{"formula": "monoclinic Hg2Cs2Br2I3Cl", "sg": "Pm", "case": "+1.6% uniaxial strain along [001]", "xc": "HSE06", "remark": "doubtful: it relaxed to a cell whose proportions differ from the given one's by over 8%", "calculated E_gap [eV]": 3.31}
{"formula": "monoclinic InScLa2O6", "sg": "P2_1/c", "case": "at 9 GPa", "xc": "r2SCAN", "remark": "doubtful", "me* [m_e]": 1.97}
{"formula": "orthorhombic GaCd2CuS4", "sg": "Pmn2_1", "xc": "GW (G0W0@r²SCAN)", "remark": "doubtful", "extinction coefficient k at 589 nm": 0.262}
{"formula": "CsGeTaS5", "sg": "P-1", "xc": "PBE0", "calculated E_gap [eV]": 2.56, "lab value": "CsGeTaS5 (triclinic): band gap 1.99 eV"}
{"formula": "infinite-layer NiLaO2", "case": "at 5 GPa", "xc": "PBEsol+U", "atomic volume [A^3/atom]": 12.3}
{"formula": "trigonal Al3Mn4Hf2", "sg": "P-3m1", "case": "no spin", "xc": "PBEsol+SOC", "calculated E_gap [eV]": 0.00}
{"formula": "trigonal Pt4TiS4Se6", "sg": "P3m1", "xc": "SCAN+rVV10", "remark": "doubtful: it includes the strain energy of another functional's geometry", "E_form [eV/atom]": -0.70}
{"formula": "tetragonal ZnPt3Sr2Sb4", "sg": "P-4m2", "xc": "LDA", "near-Fermi-level density of states (DOS, window half-width ≈ 0.2 eV) [states/eV per atom]": 0.309}
{"formula": "rhombohedral BiBaSbB2O7", "sg": "R3", "xc": "r2SCAN", "E_form [eV/atom]": -2.25}
{"formula": "tetragonal AlIrO4", "sg": "I4_1md", "xc": "r2SCAN", "a-axis length [Å]": 6.270, "c-axis lattice parameter [Å]": 5.979, "crystal density [g cm⁻³]": 8.001, "average nearest-neighbor distance [Å]": 1.890, "minimum first-shell distance around Ir [Å]": 1.919, "maximum distance from Ir to its first-shell neighbors [Å]": 1.979}
{"formula": "cubic AlAg2NaF6", "sg": "Fm-3m", "case": "at 4.5 GPa", "xc": "HSE06", "me* [m_e]": 0.50}
{"formula": "MnP-type RuP", "case": "at 8 GPa", "xc": "r2SCAN", "reflectance at 589 nm [%]": 45.58, "index of refraction at 589 nm": 4.074, "extinction coefficient k at 589 nm": 2.049, "index of refraction at 193 nm": 2.701, "extinction coefficient k at 193 nm": 2.503}
{"formula": "H4SnNBr3", "sg": "R3", "xc": "MACE-MPA-0 (machine-learned potential)", "atomic volume [A^3/atom]": 23.3}
{"formula": "tetragonal ordered Mg0.5Cd0.5S", "sg": "P-4m2", "xc": "MACE-MPA-0 (machine-learned potential)", "isotropic shear modulus μ (Hill approximation) [GPa]": 16.37, "Young's modulus (Voigt–Reuss–Hill average) [GPa]": 44.54, "C11 [GPa]": 81.76, "C12 [GPa]": 29.79, "C13 [GPa]": 47.73, "C33 [GPa]": 65.22}
{"formula": "CuAg2NbS3Te", "sg": "Cm", "case": "Cm order with 50% unlike pairs", "xc": "PBEsol", "E_form [eV/atom]": -0.46}
{"formula": "monoclinic TaYS4", "sg": "P2/m", "xc": "r²SCAN+D3(BJ)+SOC", "directionally averaged hole effective mass (harmonic mean) [m_e]": 0.593}
{"formula": "cubic GaGe", "sg": "F-43m", "xc": "r2SCAN", "crystal density [g cm⁻³]": 5.083, "average nearest-neighbor distance [Å]": 2.472, "a-axis length [Å]": 5.708, "mean bond length between the Ga site and its 4 nearest neighbours [Å]": 2.472}
{"formula": "tetragonal Zr2Si", "sg": "I4/mcm", "case": "+0.75% uniaxial strain along [001]", "xc": "PBEsol", "near-Fermi-level density of states (DOS, window half-width ≈ 0.2 eV) [states/eV per atom]": 0.566, "E_strained − E_unstrained [meV/atom]": 0.734, "σ (uniaxial, tension positive) [GPa]": 1.494}
{"formula": "CaAg6Sn2", "sg": "P4/mmm", "xc": "r²SCAN-L", "near-Fermi-level density of states (DOS, window half-width ≈ 0.2 eV) [states/eV per atom]": 0.261}
{"formula": "orthorhombic Ba3SiF2", "sg": "Immm", "xc": "PBEsol", "atomic volume [A^3/atom]": 27.0}
{"formula": "Al2SeSCl2", "sg": "Pm", "case": "-2.4% uniaxial strain along [010]", "xc": "r²SCAN+D4", "photon energy at which the absorption coefficient reaches 10 μm⁻¹ [eV]": 5.045, "reflectance at 589 nm [%]": 12.21, "index of refraction at 589 nm": 2.074, "extinction coefficient k at 589 nm": 0.000, "index of refraction at 193 nm": 2.798, "extinction coefficient k at 193 nm": 1.566}
{"formula": "orthorhombic CH3GeNO", "sg": "Pnma", "case": "at 2 GPa", "xc": "HSE06+D3", "maximum distance from Ge to its first-shell neighbors [Å]": 1.514, "volumetric change [%]": -14.89}
{"formula": "tetragonal LiNaFr2Se2", "sg": "P-4m2", "case": "-3% uniaxial strain along [100]", "xc": "sX-LDA", "calculated E_gap [eV]": 2.15}
{"formula": "trigonal In3BN2P2", "sg": "P3m1", "xc": "MS1", "atomic volume [A^3/atom]": 17.2}